Calculated properties

- iron monoboride (No. 62), (410)-oriented surface: r2SCAN workfunction 5.04 eV
- intermetallic V7Mn6Fe2 (No. 10), (101)-oriented surface: r2SCAN workfunction 4.14 eV
- Rb6Cu3MnTa2Se4S8 (Fddd), (011) surface: r2SCAN workfunction 3.17 eV
- intermetallic ZrIr2Zn (No. 225), (210)-oriented surface: r2SCAN workfunction 4.01 eV
- iron cobalt boride FeCoB8 (No. 10), (110)-oriented surface: r2SCAN workfunction 4.93 eV
- molybdenum nitride Mo3N2 (No. 166), (10-17)-oriented surface: r2SCAN workfunction 4.17 eV
- ordered Hf1.5Zr2.5N (No. 72), (021)-oriented surface: r2SCAN workfunction 3.72 eV
- intermetallic Pt2AgAu3 (No. 63), (130)-oriented surface: r²SCAN+rVV10 workfunction 5.34 eV
- yttrium palladium boride Y2Pd6B (No. 166), (21-31)-oriented surface: PBEsol workfunction 4.44 eV
- intermetallic LaPtIn2 (No. 63), (170)-oriented surface: r2SCAN workfunction 3.31 eV
- NiBe3 (I4/mmm), (213) surface, no spin: r2SCAN workfunction 4.86 eV
- holmium palladium germanide HoPd2Ge (No. 62), (101)-oriented surface: r2SCAN workfunction 3.29 eV